Simulation summary

MoVIr<sub>2</sub> intermetallic (space group P4/mmm)
functional: SCAN
volume: 14 Å³/atom

BaBi<sub>2</sub>Al<sub>2</sub>O<sub>7</sub> (barium bismuth aluminum oxide) (space group R32), -1.5% isotropic strain within the (0001) plane
functional: DFT-r2SCAN
volume: 17 Å³/atom